crystal, symmetry, theory, remark, mean Au-site bond distance (CN = 3) [Å]
Au2CdGeO4, No. 164, PBE+D3(BJ), doubtful, 2.451